[LDA] Zr4CN3 in No. 65: atomic volume = 11.8 Å3/atom
[PBEsol] ScCu2InO4 in P-3m1: formation energy from the elements = -1.78 eV atom⁻¹
[PBEsol] alpha-NaAlO2 in No. 166: softest optical mode frequency at q = 0 (negative if unstable) = 197.7 cm^-1
[PET-MAD-S 1.6 (machine-learned potential)] LuAgTa4O12 in No. 2 (remark: without LO-TO splitting): highest Γ-point phonon frequency = 851 cm^-1
[PBE] ordered Hf0.5Zr0.5TiN in No. 4, -1.2% (010) biaxial strain: cell parameter a = 5.152 Å, b-axis lattice constant = 5.228 Å, unit-cell edge length c = 6.252 Å, theoretical density = 7.760 g/cc, mean NN distance = 2.136 Å, shortest Hf–neighbor distance in the first coordination shell = 2.220 Å
[HSE06@PBE] InAlO3 in No. 12: calculated band gap = 4.28 eV
[PBE+D3] Be3Cd4SeTe6 in No. 8: hole eff. mass (directional harmonic avg.) = 0.297 m_e
[PBE] ordered W0.75Mo0.25O3 in No. 25, -1.2% uniaxial deformation along [010]: strain energy per atom = 1.421 meV atom⁻¹, uniaxial stress (+ tensile, − compressive) = -2.543 GPa